HSE06 + one-dimensional multiphonon theory predicts that a vacant Ga site neighboring interstitial H (Va_Ga–H_i) in monoclinic Ga2O3 (Ga site with 4 O ligands, mean bond length 1.84 Å, net spin moment 1 μB when the charge is -1 and 0 μB when it is -2, metastable geometry at charge -2) (remark: the host also self-traps holes; from an extrapolated curve; other routes probably dominate; such values missed their lab check badly, and real capture can be far faster) has a direct multiphonon capture cross-section at 300 K (hole capture at charge -2) of 9.2e-16 cm², a direct multiphonon capture cross-section at 150 K (hole capture at charge -2) of 6.7e-16 cm², a direct multiphonon capture cross-section at 450 K (hole capture at charge -2) of 1.7e-15 cm², a direct multiphonon capture coefficient at 300 K (hole capture at charge -2) of 5.5e-09 cm³/s and an activation energy of the capture cross-section near 300 K (hole capture at charge -2) of 0.03 eV.
r2SCAN ΔSCF on r2SCAN+rVV10 geometries gives a surface Mo atom (bonded to H, 2 O and 10 Mo; 1.1 Å below the adsorbate-free surface's top heavy atom) beside reacted SiH2(NHtBu)2 (split into C8H21N2Si (on O) and H (on Mo)) on p(2×1)-O/Mo(110) (0.5 ML, threefold hollow) (surface coverage 0.55 nm⁻²) (remark: its lab check passed, but had no case like this; other products may be lower) a core-level Mo 3d5/2 binding energy (from the Fermi level, calibrated to one measured line) of 228.27 eV, a core-level Mo 3d5/2 binding-energy shift (relative to the substrate's own line) of 0.37 eV, an initial-state part of the Mo 3d5/2 shift (relative to the substrate's own line) of 0.49 eV and a final-state (screening) part of the Mo 3d5/2 shift (relative to the substrate's own line) of -0.12 eV.
r2SCAN predicts that a Zn atom (bonded to 3 O; to 4 O without the defect; 2.53 Å from the defect) at an O vacancy (charge 0; the missing O was bonded to 3 In and 1 Zn; nearest metals In at 1.8 Å, In at 2.0 Å, Zn at 2.5 Å, In at 2.7 Å and In at 3.5 Å) in amorphous In-Zn oxide (In:Zn = 1:3) (remark: not checked against measurements; a learned potential made the glass; it may ionize in a larger cell; with the core hole its sign may differ) has an initial-state Zn 1s binding-energy shift (relative to its element's mean in the defect-free film) of 0.67 eV and an initial-state Zn 1s binding-energy shift (relative to the same atom without the defect) of 0.46 eV.
RPBE//rev-vdW-DF2 predicts that CH3CCHCCH2(ads) → CH2CCHC(ads) + CH3(ads) on mixed-terminated (Co/Si) CoSi2(110) has an activation barrier from the adsorbed reactant of 1.77 eV.
r2SCAN predicts that an O atom (bonded to 4 In; 2.53 Å from the defect) at an O vacancy (charge +2; the missing O was bonded to 2 In and 1 Ga; nearest metals Ga at 1.3 Å, In at 2.4 Å, In at 2.5 Å, Zn at 2.9 Å and In at 3.3 Å) in amorphous InGaZnO_x (In/Ga/Zn molar ratio 10/1/1) (remark: not checked against measurements; a learned potential made the glass; includes a lasting rearrangement of the glass; without the cell's charged background, about 0.2 eV higher per unit of positive charge; with the core hole its sign may differ) has an initial-state O 1s binding-energy shift (relative to its element's mean in the defect-free film) of -0.41 eV and an initial-state O 1s binding-energy shift (relative to the same atom without the defect) of 0.11 eV.
transition-state theory on HSE06-D3(BJ)//r2SCAN+rVV10 with a ωB97M-V cluster correction predicts that the reaction Si-H* + InMe3 → Si-InMe2* + CH4 (ligand exchange on a hydrogen-ended surface) on hydrogen-terminated Si(110) surface with one H atom bonded to each topmost Si (in-plane supercell area of 1.25 nm²) (remark: not checked against measurements) has a log10 of the rate of crossing the barrier in s⁻¹ (from the gas at 1 Torr, per free site, 100 °C) of -14.5, a log10 of the rate of crossing the barrier in s⁻¹ (from the gas at 1 Torr, per free site, 200 °C) of -11.4, a log10 of the rate of crossing the barrier in s⁻¹ (from the gas at 1 Torr, per free site, 300 °C) of -9.4, a log10 of the rate of crossing the barrier in s⁻¹ (from the gas at 1 Torr, per free site, 400 °C) of -7.9, a log10 of the rate constant of crossing the barrier in s⁻¹ (from the adsorbed state, 100 °C) of -8.2 and a log10 of the rate constant of crossing the barrier in s⁻¹ (from the adsorbed state, 200 °C) of -3.9.
HSE06 on r2SCAN geometries gives an O atom (bonded to 2 In and 2 Zn; 3.34 Å from the defect) at an O vacancy (charge +2; the missing O was bonded to 1 In and 3 Zn; nearest metals Zn at 1.9 Å, Zn at 2.4 Å, Zn at 2.4 Å, In at 2.6 Å and Zn at 3.1 Å) in amorphous In-Ga-Zn oxide (In:Ga:Zn = 2:1:2) (remark: such values missed their lab check; a learned potential made the glass) a quadrupole coupling C_Q of ¹⁷O of 3.08 MHz.
PBEsol on rescaled RPBE geometries predicts that the Ar–vacancy complex in Co in Fm-3m (ferromagnetic, Ar in a vacancy with 12 Co neighbours, vacancy formation energy included, referenced to Ar gas) (remark: not checked against measurements) has a solution energy (without zero-point energy) of 7.47 eV and a solution energy (with zero-point energy from RPBE) of 7.49 eV.